Calculations on Ca substituting for Zr (8-fold site) in Mn5Si3-type Zr5Si3 (P63/mcm) (10% Ca) with r²SCAN yield a density of states N(E) averaged over approximately E_F ± 0.4 eV of 0.532 states/eV per atom. With PBEsol+D3, we obtain for a 2D slab of Bi2Sb4S4Te5 (Cm, monoclinic) (2-layer stack) an electron affinity χ of 4.6 eV. Calculations on a (100)-oriented slab of Mg2LaSnGe (approx. thickness 9 Å, Cd instead of the outermost Mg) with r²SCAN (remark: doubtful) yield a density of states N(E) averaged over approximately E_F ± 0.2 eV of 0.314 states/eV per atom. With r2SCAN0, we obtain for Ni substituting for Cu in 2H-YCuO2 (P63/mmc) (1 in 8) (remark: doubtful) a calculated widest band gap in the vicinity of the Fermi level of 3.260 eV. Measurements on undoped YCuO2 (phase not stated) find an optical gap of 3.5 eV. Calculations on a neutral vacancy on the aluminum sublattice (site 1 of 2) in Ga4Al3As7 (C2, monoclinic) (supercell size: 28 atoms) with HSE yield a calculated widest band gap in the vicinity of the Fermi level of 1.468 eV and a calculated occupied-unoccupied gap of 0.000 eV. With r²SCAN, we obtain for substitutional strontium on the lanthanum site (6-fold site) in La3NbO7 (C222_1, orthorhombic) (doped with 8.33% strontium) a net μ_spin per cell of 1 Bohr magnetons and a highest spin magnetic moment among all atomic sites of 0.125 Bohr magnetons. With r²SCAN, we obtain for O substituting for F in MgVF6 (R-3) (1 in 24) a net μ_spin per cell of 3 Bohr magnetons and a highest spin magnetic moment among all atomic sites of 0.840 Bohr magnetons. With GGA-PBEsol, we obtain for substitutional magnesium on the sodium site in juangodoyite Na2CuC2O6 (site fraction 1/8) a calculated widest band gap in the vicinity of the Fermi level of 2.500 eV and a calculated occupied-unoccupied gap of 0.000 eV. Calculations on an ordered CdSe0.5Te0.5(010) slab (Cm, monoclinic) (8.9 Å thin film) with HISS yield an electron affinity χ of 3.7 eV. With GGA-PBEsol, we obtain for a HfZr2Ga2(100) slab (P4/mbm, tetragonal) (7.2 Å thin film) a workfunction of 3.8 eV. With r²SCAN, we obtain for a Ca2LaAg2Ge2(11-20) slab (R-3m, rhombohedral) (11.4 Å thin film) a workfunction of 3.2 eV. Calculations on substitutional zinc on the gallium site (site 1 of 3) in Ga3Al4N7 (Cm, monoclinic) (site fraction 1/6) with GGA-PBEsol yield a ΔE_sub of 2.6 eV. With PET-OMat-S+D3(BJ) (machine-learned potential), we obtain for a neutral Ge interstitial in Cd4SnGeO8 (C2/m) (28-atom cell, from the pure elements) a formation enthalpy of 1.2 eV. Calculations on the (001) surface of Ti5Mo (P-1) (19.8 Å film) with HSE yield a calculated band gap of 0.0 eV. With r²SCAN, we obtain for a neutral As vacancy in Hf2AsP (P63/mmc) (32-atom cell) a density of states N(E) averaged over approximately E_F ± 0.4 eV of 0.318 states/eV per atom. With HSE, we obtain for the neutral zinc self-interstitial in ordered Mg0.4Zn0.6S0.6Te0.4 (R3m, rhombohedral) (supercell size: 30 atoms) a calculated widest band gap in the vicinity of the Fermi level of 1.283 eV and a calculated occupied-unoccupied gap of 1.283 eV.